DFT results

Ti(CH3C(CH2)CH3)I3* → TiI3* + CH3C(CH2)CH3* on the Al-terminated Al3Ti(110) surface / optB88-vdW//rev-vdW-DF2 (remark: the same calculation in rev-vdW-DF2 missed its lab check; the saddle has no imaginary mode on a rigid slab) / activation energy (Ea) relative to the adsorbed reactant state 0.23 eV
clean NiSi(010) surface (indexed in Pnma with b as the shortest axis), surface Ni atom (bonded to 6 Si, and to Ru of the adsorbate; 1.5 Å below the adsorbate-free surface's top heavy atom) beside reacted RuO4 (split into O3Ru (on Ni and Si) and O (on Si)), coverage 0.89 per nm² / r²SCAN+rVV10 (remark: the thin slab distorts; the surface is metastable, as it has a lower form; other products may be lower) / d_min(Ni–Si) 2.28 Å / maximum bond distance r_max(Ni–Si) 2.55 Å / Ni(surface)-Ru(adsorbate) bond distance 2.71 Å
Ti in fcc Al at the Σ = 11 symmetric tilt boundary, GB plane (113), rotation axis [1-10], one solute atom per 0.93 nm² / DFT (r2SCAN) (remark: not checked against measurements; may depend on the cell's size) / surface binding energy of the solute relative to a substitutional site in bulk Al, negative for binding, at the most stable site on either fracture surface -0.04 eV
amorphous InGaZnO4 of low density (5.53 g/cm³), O atom (bonded to 2 In, 1 Ga and 1 Zn; 3.07 Å from the defect) at interstitial H (charge -1; as a hydroxyl; nearest metals Zn at 2.4 Å, In at 2.5 Å, In at 2.5 Å, In at 2.6 Å and Ga at 2.9 Å) / HSE06 on r²SCAN geometries (remark: such values missed their lab check; a learned potential made the glass; it may ionize in a larger cell; metals trap two of the electrons, and in HSE06 such forms are almost never as stable as charge +1) / ¹⁷O quadrupole coupling C_Q (eQV_zz/h) -3.94 MHz
TiO2 in the rutile structure, (111) film strained 25% of the way to the lattice of WO2, space group C2/c / DFT-PBEsol (remark: not checked against measurements) / strain-induced energy change ΔE from the zero-stress state 7.2 meV per formula unit / average in-plane stress (tensile positive) 2.8 GPa / in-plane epitaxial strain applied through basal lattice constant a (positive for tension) 1.62 % / c-parameter misfit strain imposed on the film plane (+ tensile, − compressive) -1.45 %
gas-phase dissociation SnMe3(NH2)⁻ → SnMe3⁻ + NH2 / ωB97M-V//ωB97X-D3(BJ) (remark: not checked against measurements; the ion is at best metastable) / D(0 K) 1.14 eV
CCHCHCC(a) → CHCC(a) + CHC(a), CoAl(110), Al/Co termination / r²SCAN+rVV10//rev-vdW-DF2 (remark: the same calculation in rev-vdW-DF2 missed its lab check; the slab's lower magnetic state isn't used) / activation energy (Ea) relative to the adsorbed reactant state 1.53 eV
S-doped InAs (F-43m, 6.6×10²⁰ cm⁻³, 3.7% of As sites substituted), periodic array of neutral dopants, at the undoped r2SCAN+rVV10 lattice, no spin-orbit coupling / DFT (r2SCAN) (remark: not checked against measurements; the Fermi level is uncertain; the sampled k-points may miss some valleys) / Fermi energy measured from the bottom of the conduction band 1.370 eV
SiF3 adsorbed on α-cristobalite SiO2(101) with 4.9 single silanols per nm², coverage 0.61 per nm², intact / r²SCAN+rVV10 (remark: at best metastable, as a reacted form is lower in r2SCAN+rVV10) / q_ads (Bader, net) -0.02 e / adsorbate-induced shift of the vacuum level 0.25 eV / adsorbate magnetic moment, Hirshfeld spin analysis, magnitude 0.81 μ_B
wurtzite GaN doped with 4.17% Er on the cation sites, stress-free, one quasi-random Ga46Er2N48 cell, uniform polarization reversal through the layered hexagonal structure / r²SCAN+rVV10 (remark: not checked against measurements) / transition-state energy for polarization switching, relative to the initial polar state 455.2 meV per formula unit / ΔE between final and initial polarization states, E_final − E_initial, with dopants kept on their original sites 0.0 meV per formula unit / Ps = ΔP/2 along the c axis 131.4 μC cm⁻²
Y2Mo3Si4 in #14, r2SCAN structure, axes c < a < b / LAK + Boltzmann transport with a constant mean free path (remark: the same calculation in r2SCAN missed its lab check) / ordinary RH at 295 K (low-field limit, directional average, negative if electron-like) -16.6 ×10⁻¹⁰ m³/C
pyridine adsorbed on a free monolayer of h-BN, coverage 0.74 per nm², intact / r²SCAN+rVV10 (remark: not checked against measurements) / adsorption energy (negative if bound) -0.44 eV
a-In–Ga–Zn–O with cation ratio In:Ga:Zn = 3:1:1, O atom (bonded to 3 In; 3.14 Å from the defect) at interstitial H (charge +1; as a hydroxyl; nearest metals Zn at 2.4 Å, In at 2.6 Å, Ga at 2.7 Å, In at 3.1 Å and In at 3.1 Å) / HSE06 on r²SCAN geometries (remark: such values missed their lab check; a learned potential made the glass) / ¹⁷O quadrupole coupling C_Q (eQV_zz/h) 4.18 MHz
wurtzite Al0.75Sc0.25N doped with 4.17% Y on the cation sites, stress-free, one quasi-random Al34Sc12Y2N48 cell, uniform polarization reversal through the layered hexagonal structure / DFT (LDA) (remark: not checked against measurements) / transition-state energy for polarization switching, relative to the initial polar state 88.7 meV per formula unit / ΔE between final and initial polarization states, E_final − E_initial, with dopants kept on their original sites 7.2 meV per formula unit
AlH(CH3)2 dissociation into AlH(CH3) and CH3 on the Al-terminated (110) surface of γ-TiAl / rev-vdW-DF2 (remark: this method missed its lab check; only an estimate, as no saddle converged) / activation energy (Ea) relative to the adsorbed reactant state 0.32 eV / TS energy vs. gas-phase reactant -1.26 eV
hydroxylated MgO(111), with 13.1 bridging OH per nm², reaction OH* + MeSO3H → O3SMe* + H2O (surface group's replacement), 0.91 nm² cell / r²SCAN+rVV10 (remark: the saddle covers only a later part of the step; the saddle may be that of another motion) / Bader atomic charge Q(H) of the reacting atom in the transition-state structure 0.60 e
freestanding Hf0.5Zr0.5O2 membrane with (111) faces and 5 cation layers, derived from the polar oIII polymorph (Pca2_1), polar axis c, Hf and Zr in alternate planes, at +1.5% biaxial strain, bare / one-shot HSE06 on r²SCAN+rVV10 orbitals and geometries (remark: not checked against measurements; the k-mesh can miss a band edge) / electron affinity from the bulk CBM at the positive polar surface 1.65 eV / bulk-referenced electron affinity (negative polarization face) 2.93 eV
OH-terminated amorphous Ta2O5 (4.7 OH nm⁻²), band of the O-H stretch of OH bonded to Ta (3 modes per cell), 1.3 nm² cell / rev-vdW-DF2 (remark: such values missed their lab check in r2SCAN+rVV10; one small patch, and a learned potential made the glass) / intensity-weighted average harmonic wavenumber 3711 cm⁻¹
a-In–Ga–Zn–O with cation ratio In:Ga:Zn = 1:4:1, O atom (bonded to 1 In, 1 Ga and 1 Zn; 2.66 Å from the defect) at an O vacancy (charge +2; the missing O was bonded to 3 Ga; nearest metals Ga at 2.0 Å, Ga at 2.1 Å, Ga at 2.2 Å, Ga at 2.9 Å and Ga at 3.5 Å) / DFT (r2SCAN) (remark: not checked against measurements; a learned potential made the glass; includes a lasting rearrangement of the glass; without the cell's charged background, about 0.2 eV higher per unit of positive charge; with the core hole its sign may differ) / initial-state oxygen 1s core-electron binding energy minus its mean value in the film without defects -0.05 eV / ΔEB(O 1s, initial state) with respect to the same site in the defect-free cell 0.40 eV
gas-phase reaction Sr(iPr-amd)2 + H2O → Sr(OH)(iPr-amd) + HiPr-amd, iPr-amd: N,N'-diisopropylacetamidinato / transition-state theory on PBE0-D3(BJ) (remark: not checked against measurements; the saddle lies below the separated products; the reactants first form a complex; the barrier from the reactants' complex may be much higher) / lg(k′/s⁻¹) at 200 °C and 100 Pa coreactant partial pressure, pseudo-first-order 5.6 / lg(k′/s⁻¹) at 300 °C and 100 Pa coreactant partial pressure, pseudo-first-order 6.3 / lg(k′/s⁻¹) at 400 °C and 100 Pa coreactant partial pressure, pseudo-first-order 6.8
amorphous HfO2 with 5.0 Cl per nm² put in place of OH, relative to a starting surface with 6.7 OH per nm², 1.20 nm² cell / r²SCAN+rVV10 (remark: a rebuilt layer, which a real surface needn't reach; from a provisional projection; one patch of a glass that a learned potential made) / mean ICOHP for Cl-Hf pairs where the added Cl binds to 2 Hf -3.29 eV / ICOBI_avg (Cl–Hf) for added Cl with 2 Cl–Hf bonds 0.49
a-In–Ga–Zn–O with cation ratio In:Ga:Zn = 2:2:1, O atom (bonded to 2 In, 1 Ga and 1 Zn; 3.61 Å from the defect) at interstitial H (charge -1; as a hydroxyl; nearest metals Zn at 2.3 Å, Zn at 2.4 Å, Ga at 2.7 Å, Zn at 2.7 Å and Ga at 2.7 Å) / DFT (r2SCAN) (remark: such values missed their lab check; a learned potential made the glass; the structure isn't a minimum in HSE06; metals trap two of the electrons, and in HSE06 such forms are almost never as stable as charge +1) / ¹⁷O quadrupole coupling C_Q (eQV_zz/h) -1.84 MHz / ηQ 0.44
clean (110) surface of tungsten, C atom (in C5MoO5; bonded to O and Mo, and to 3 W of the surface; one of 2 alike) of reacted Mo(CO)6 (split into C5MoO5 (on W) and CO (on W)), coverage 0.88 per nm² / PBEsol ΔSCF on r²SCAN+rVV10 geometries (remark: its lab check passed, but had no case like this; other products may be lower) / C 1s core-level binding energy relative to EF (calibrated against one experimental peak) 284.66 eV
gaseous ZrBr4, name: zirconium tetrabromide / r²SCAN-D4//ωB97X-D3(BJ) (remark: not checked against measurements) / adiabatic ionization energy 10.20 eV / vertical first electron affinity 1.19 eV / adiabatic EA 1.69 eV / first VDE of the corresponding monoanion 2.04 eV
gaseous HfCp2, name: bis(cyclopentadienyl)hafnium / ωB97X-D3(BJ) (remark: a ground state's spin is unsure) / net atomic charge of hafnium in the Hirshfeld scheme 0.25 e / Hirshfeld partial charge on each cyclopentadienyl group -0.13 e / Hirshfeld spin population on the Hf atom 1.51 / Hirshfeld spin population on each cyclopentadienyl ligand 0.24
zinc blende gallium antimonide, substitutional B impurity at the Sb site, charge -2, no free-carrier scattering, 1e20 defects/cm³ / HSE06 (partly with r²SCAN force constants) + T-matrix and Boltzmann transport (remark: the same calculation in r2SCAN missed its lab check on dopants that give free carriers; the defect's scattering is probably a little low) / reduction in lattice thermal conductivity at 300 K 37 % / Δ(1/κ) at 300 K 15 m K/kW
Co substituting for Al at the (101)[010] symmetric tilt grain boundary in θ-CuAl2, 1.08 solute atoms per nm² / DFT (r2SCAN) (remark: a lower structure of the clean boundary exists; the functionals differ on the solute's moment) / Co impurity moment 0.42 μ_B
additional tungsten atom in the amorphous Ti35Al15N50 matrix, relaxed from the largest voids, mean over sites / DFT (r2SCAN) (remark: a learned potential made the glass) / net atomic charge of W at its resting site from Bader analysis 1.15 e / volume assigned to tungsten at rest by Bader partitioning of the charge density 16.0 Å^3 / μ(W) at the equilibrium site 0.0 μ_B / nearest-neighbor distance of W in the relaxed structure 2.00 Å
IrF3 adsorbed on the Ir(211) surface / rev-vdW-DF2 (remark: some starts fell apart, so it may be short-lived) / shortest iridium-iridium bond from adsorbate to surface 2.63 Å / shortest F–Ir bond length between adsorbate and surface 2.12 Å / longest intra-adsorbate Ir-F bond length 2.05 Å
F⁻-induced Si–Si bond scission in the silicon model cluster SiH2(OH)–SiF3 in water, 3 further explicit waters, etchant at 1 mol/L, associative path / r²SCAN-D4/SMD//B3LYP-D4 (remark: this method missed its lab check; no saddle was found, so a constrained structure stands in for it; in ωB97M-V/SMD it lies below a neighboring minimum, so is no barrier from that side) / free-energy change at 25 °C on going from the isolated reactants to the third transition state (formation of the Si-O bond) 13.1 kJ mol⁻¹
Ti-doped tetragonal Hf0.5Zr0.5O2 (P42/nmc) with 6.25% of the cation sites substituted, clamped to the polar phase's (001) plane at -2% biaxial strain, in its own lowest orientation, one quasi-random Hf15Zr15Ti2O64 cell / DFT (LDA) (remark: the same calculation in r2SCAN+rVV10 missed its lab check; functionals disagree widely) / mean static k value at fixed strain 40.0 / out-of-plane static permittivity at fixed strain, fourfold axis in plane 50.8 / lowest eigenvalue of the clamped static dielectric tensor 20.9 / middle principal static relative permittivity at fixed strain 44.2 / highest principal static relative permittivity at constant strain 55.0
thiophene adsorbed on bare anatase TiO2(101), coverage 0.86 per nm², intact / r²SCAN+rVV10 (remark: not checked against measurements) / adsorption energy (negative if bound) -0.68 eV